Calculated properties

Compound; Case; Method; Remark; Share of the conduction band edge on Mn [%]; Spin splitting of the conduction band edge (minority minus majority) [eV]
Mn-doped SnO2 (P42/mnm, 4.17% of Sn sites substituted, 1.1×10²¹ cm⁻³); periodic charge-neutral doping, pristine r2SCAN lattice constants, SOC not included; TASK on r2SCAN geometries; not checked against measurements; 1.0; -0.001